Simulation summary

the aqueous cleavage of the Si-N bond of SiH(OH)2-NHSiH3 (a cluster model of silicon nitride) by F⁻ with NH4⁺, 3 further explicit waters, etchant at 1 mol/L, its parts already together, associative path by r²SCAN-D4/SMD//B3LYP-D4 (remark: this method missed its lab check) -> Gibbs free energy of the product complex relative to the separated reactants at 25 °C -17.7 kJ mol⁻¹
TaSi$_2$ [P6$_2$22], freestanding 2.4-nm-thick (0001)-oriented thin film, at 300 K, for charge transport in the [10$\bar{1}$0] direction in a slab of 11 atomic planes by PBEsol on rescaled r²SCAN geometries (remark: not checked against measurements) -> width-normalised Sharvin conductance G$_{Sh}$/W 12.3 G₀/nm, ballistic Landauer conductance per cross-sectional area G/A 0.397 ×10¹⁵ S/m², specific ballistic conductance (G/A) divided by its bulk value 1.10, relative conductivity σ/σ$_{bulk}$ (constant-τ approximation, same τ for both) 0.770
α-Al$_2$O$_3$(0001) hydroxylated to 15.3 bridging OH/nm², reaction O-H* + SiMe(OMe)3 → O-SiMe(OMe)2* + MeOH (first ligand exchange), periodic cell with a 1.37 nm² cross section by HSE06-D3(BJ)//r²SCAN+rVV10 (remark: not checked against measurements) -> adsorption energy prior to reaction (negative values indicate binding) -0.94 eV, overall reaction energy ΔE (isolated reactants → isolated products) -0.49 eV, final-state energy with the by-product desorbed, referenced to the isolated reactants (best site found) -0.67 eV, energy of the adsorbed products relative to the separated reactants, prior to desorption -1.15 eV, desorption energy of the gaseous byproduct 0.65 eV
In-Ga-Zn oxide (amorphous, 3:1:1 metal atomic ratio), In atom (neighbours O at 2.06, 2.08, 2.29 and 2.35 Å; H at 1.75 Å; nearest metal Zn at 3.14 Å; 1.75 Å from the defect) at an O vacancy holding one H (charge -1; as H on metal; the missing O was bonded to 4 In; nearest metals In at 2.1 Å, In at 2.1 Å, In at 2.5 Å, In at 2.6 Å and In at 2.8 Å) by HSE06 on r²SCAN geometries (remark: such values missed their lab check, which had only other elements; a learned potential made the glass; it may ionize in a larger cell; metals trap two of the electrons, and in HSE06 such forms are almost never as stable as charge +1; the sign means little, as η is near 1) -> indium-115 quadrupolar coupling C_Q 291 MHz, EFG tensor asymmetry 0.94
amorphous In-Ga-Zn oxide (In:Ga:Zn = 3:2:1), O atom (neighbours Ga at 2.02 Å (which has 4 O), In at 2.17 Å (6 O), In at 2.23 Å (6 O), In at 2.23 Å (5 O); 2.44 Å from the defect) at an O vacancy holding one H (charge +1; as H on metal; the missing O was bonded to 2 In and 1 Ga; nearest metals Ga at 1.8 Å, In at 2.2 Å, In at 2.3 Å, In at 3.6 Å and Ga at 3.7 Å) by HSE06 ΔSCF on r²SCAN geometries (remark: not checked against measurements; a learned potential made the glass; without the cell's charged background, about 0.2 eV higher per unit of positive charge) -> O 1s BE shift vs. mean O BE of the defect-free film -0.40 eV
In-Ga-Zn oxide (amorphous, 1:3:2 metal atomic ratio), O atom (neighbours Ga at 1.87 Å (which has 4 O), Ga at 1.88 Å (4 O), In at 2.16 Å (5 O); 2.72 Å from the defect) at an O vacancy (charge +2; the missing O was bonded to 2 In and 1 Ga; nearest metals In at 2.2 Å, Ga at 2.8 Å, In at 3.0 Å, Zn at 3.2 Å and Ga at 3.3 Å) by r²SCAN ΔSCF (remark: not checked against measurements; a learned potential made the glass; without the cell's charged background, about 0.2 eV higher per unit of positive charge) -> O 1s BE shift vs. mean O BE of the defect-free film 0.72 eV
loss of one N atom from adsorbed NH$_2$N to the Rh(100) surface, leaving NH$_2$* and N* by harmonic transition-state theory on rev-vdW-DF2 (remark: this method missed its lab check on barriers) -> log10(k$_1$/s⁻¹), forward step, T = 200 °C 5.5, log10(k$_1$/s⁻¹), forward step, T = 300 °C 6.7, log10(k$_1$/s⁻¹), forward step, T = 400 °C 7.5, log10 of the reverse rate coefficient in s⁻¹ per surface site at 300 °C, for unit coverages of the reacting species -5.2
w-AlN, S-Ti pair (S$_\text{N}$–Ti$_\text{Al}$), global-minimum configuration found for each charge state by HSE06 (remark: the pair may not be bound; not checked against measurements) -> ΔE$_f$ (q = +2, E$_F$ = E$_{VBM}$) at a hydrostatic volume change ΔV/V$_0$ = -1.5% 291 meV, ΔE$_f$ (q = +2, E$_F$ = E$_{VBM}$) at a hydrostatic volume change ΔV/V$_0$ = +1.5% -281 meV, formation energy at -2% (001) biaxial strain relative to the unstrained crystal, charge state +2, Fermi level at the valence band maximum 422 meV, formation energy at +2% (001) biaxial strain relative to the unstrained crystal, charge state +2, Fermi level at the valence band maximum -371 meV, ΔE$_{form}$ (-1% strain, uniaxial stress ∥ [100], q = +2, E$_F$ at VBM, most stable orientation) 61 meV, ΔE$_{form}$ (+1% strain, uniaxial stress ∥ [100], q = +2, E$_F$ at VBM, most stable orientation) -66 meV
Co(CO)$_4$_ad on the CoAl(110) facet terminated by both Al and Co and already bearing CO at a surface density of 4.4 nm⁻², simulation cell of 0.91 nm² in the surface plane by RPBE//rev-vdW-DF2 (remark: the same calculation in rev-vdW-DF2 missed its lab check on clean surfaces; an adsorbed state may be short-lived; it may split as it lands) -> E$_{ads}$ (negative if bound) -1.53 eV, coverage-induced change in adsorption energy from the clean surface (positive if weaker) 0.88 eV
amorphous Ga-Zn oxide (Ga:Zn = 1:1), Zn atom (bonded to 5 O; 2.69 Å from the defect) at an O vacancy (charge 0; the missing O was bonded to 2 Ga and 1 Zn; nearest metals Ga at 1.2 Å, Ga at 1.7 Å, Zn at 2.7 Å, Ga at 3.1 Å and Zn at 3.3 Å) by r2SCAN (remark: not checked against measurements; a learned potential made the glass; with the core hole its sign may differ) -> ΔE$_B$(Zn 1s, initial state) with respect to the pristine-film Zn average 0.67 eV, Zn 1s BE shift (initial state only, same atom, defective minus pristine) 0.51 eV
formation of CH$_2$C(O)CHC(CH$_2$)O* and H* from adsorbed CH$_3$C(O)CHC(CH$_2$)O on (010)-oriented ScSi with Sc/Si surface termination (Miller indices for c < a < b) by rev-vdW-DF2 (remark: not checked against measurements) -> reaction energy relative to isolated adsorbed species, without coadsorbate interactions -0.09 eV
an O vacancy near the interface of amorphous Al2O3 on monolayer WSe2, 4.3 Å into the amorphous Al2O3 from interface 2, at a site bonded to 3 Al by TASK (remark: one site in one model; a metastable level in HSE06; the same calculation in HSE06 missed its lab check) -> Fermi level at the +1/0 charge-state crossover, relative to the monolayer WSe$_2$ VBM 1.44 eV
reaction MoCp2Cl2* → Mo(cyclo[CCHCHCHCH])CpCl2* + H* on Mo(110) precovered with 11.4 O per nm², simulation cell of 1.75 nm² in the surface plane by harmonic transition-state theory on RPBE//rev-vdW-DF2 (remark: the layer has a lower arrangement that the search missed; the layer rearranges into a higher form than its reference, and a lower one may exist; may be too fast, as any rise to the separated fragments isn't counted) -> log10(k$_1$/s⁻¹), forward step, T = 200 °C -6.1, log10(k$_1$/s⁻¹), forward step, T = 300 °C -2.9, log10(k$_1$/s⁻¹), forward step, T = 400 °C -0.6
gas-phase formation of NbFI$_4$ and HF from NbF$_2$I$_3$ and HI by protonolysis by PW6B95-D3(BJ)//ωB97X-D3(BJ) (remark: the same calculation in ωB97M-V missed its lab check on activation energies) -> activation enthalpy at 298 K relative to the separated reactants on the singlet surface 46.4 kJ mol⁻¹
supported Co6 cluster on low-cristobalite SiO$_2$(101) covered with OSiMe3 at 2.4 groups/nm² and OH at 2.4 groups/nm², most stable cluster geometry obtained, surface reaction not included by PBEsol (remark: the same calculation in r2SCAN+rVV10 missed its lab check; may include a change of the surface itself; an atom lies within the surface; includes the cost of raising sunken adatoms to the surface; a lower flat form between the capping groups may have been missed; rests on an intact structure that is metastable against reacting with the surface; a cluster changed between flat and heaped in this method; the flat form may be barely stable, or a saddle; the flat form isn't level) -> energy gain per atom on clustering of isolated adatoms (positive if clustering is favorable) 2.72 eV, E_(N−1) + E$_1$ − E$_N$ (adsorbed clusters and isolated adatom) 3.78 eV
hydroxylated anatase TiO2(001), with 4.7 terminal OH per nm², reaction O-Ti(OiPr)3* → O-TiH(OiPr)2* + Me2C=O (β-hydride elimination; following O-H* + Ti(OiPr)4 → O-Ti(OiPr)3* + iPrOH; the grafted Ti is bonded to one O and one OH of the surface), 1.28 nm² cell by rev-vdW-DF2//r²SCAN+rVV10 (remark: not checked against measurements) -> reaction energy to the separated products 2.53 eV, ΔE$_r$ at the best site identified, products at infinite separation 2.04 eV, energy change of reaction up to the adsorbed products 1.94 eV, desorption energy E$_{des}$ (gaseous product) 0.59 eV